Calculated properties

At the DFT-HSE06 level, orthorhombic Ag3Pd3InSb (Imm2, orthorhombic) shows a calculated band gap of 0.0 eV. At the optB88-vdW level, a slab model of the (001) surface of Ti3SiC (about 12 Å thick (on the ordered crystal's own axes), with Ta for the outermost Ti) shows a calculated band gap of 0.0 eV. At the HSE12s level, a slab model of the (10-10) surface of Mg6MnGa2 (about 14 Å thick (on the ordered crystal's own axes), with In for the outermost Ga) shows a calculated band gap of 0.0 eV. According to N12-SX, cubic BaMg3 (Fm-3m, cubic) has a calculated band gap of 0.0 eV. At the HSE12 level, LaCoPdP2 (P4/nmm) shows a calculated band gap of 0.0 eV. At the DFT-HSE06 level, orthorhombic iridium tetrafluoride (IrF4) (Fdd2, orthorhombic) (remark: doubtful) shows a calculated band gap of 1.7 eV. At the DFT-HSE06 level, the (010) face of orthorhombic Mg2La3Au3Sn (Amm2, orthorhombic) (6.5 Å film) shows a calculated band gap of 0.0 eV. According to DFT-HSE06, the (11-20) surface of Mg3Pd (P63/mmc) (11.5 Å film) has a calculated band gap of 0.0 eV. According to HISS, HfUN2 (P4/mmm) has a calculated band gap of 0.0 eV. Experiment gives Si0.5Ge0.5 (alloy, amorphous) an optical gap of 1.43 eV (film, hydrogenated a-Si,Ge:H, about 50 at.% Ge, magnetron sputtered, Tauc plot). At the LAK level, the (010) face of monoclinic ordered Si0.5Ge0.5 (P21/m, monoclinic) (3.9 Å film, hydrogen-capped) shows a calculated band gap of 2.7 eV. According to DFT-HSE06, the (010) face of orthorhombic Ag2Cu7Al3 (Imm2, orthorhombic) (16.6 Å film) has a calculated band gap of 0.0 eV. At the DFT-HSE06 level, the (110) face of tetragonal Ca5Mg (P4/mmm, tetragonal) (11.1 Å film) shows a calculated band gap of 0.0 eV. According to DFT-HSE06, triclinic IrRh5Sn8 (P-1, triclinic) has a calculated band gap of 0.0 eV. As measured, bulk YGe (Cmcm) has a band gap of 0 eV (metallic, no gap). According to DFT-HSE06, the (110) face of CrB-type YGe (3.9 Å film) has a calculated band gap of 0.0 eV. According to rMS-RPBEl, a sheet of InGe6Te8 (R-3) (2 layers) has a calculated band gap of 0.0 eV. According to DFT-HSE06, the (001) face of low-temperature orthorhombic sodium cyanide (Pmmn, orthorhombic) (9.7 Å film) has a calculated band gap of 6.1 eV. At the HSE12s level, cubic Rb2AgRhCl6 (Fm-3m, cubic) shows a calculated band gap of 2.6 eV. At the DFT-HSE06 level, the (11-20) surface of Sr2LaRh (R3m) (4.1 Å film) shows a calculated band gap of 0.0 eV. At the DFT-r2SCAN level, the (010) face of monoclinic Ag4SiSe4 (Cm, monoclinic) (8.8 Å film) shows a calculated band gap of 0.5 eV. At the DFT (LDA) level, the (110) face of monoclinic Sc6S5 (C2/m, monoclinic) (10.3 Å film) shows a calculated band gap of 0.0 eV. At the DFT-HSE06 level, the (001) face of monoclinic VSiO3 (C2/c, monoclinic) (5.0 Å film) (remark: not the ground state) shows a calculated band gap of 1.8 eV. At the r2SCAN+D3(BJ) level, a sheet of HfZrS2Se2 (C2/m) (3 layers) shows a calculated band gap of 1.0 eV. According to SCAN+rVV10, the (100) face of tetragonal TaWAu (P4/nmm, tetragonal) (4.9 Å film) has a calculated band gap of 0.0 eV. At the DFT-HSE06 level, the (010) face of orthorhombic Cu2AsSe2S (Cmc21, orthorhombic) (11.0 Å film) shows a calculated band gap of 0.0 eV.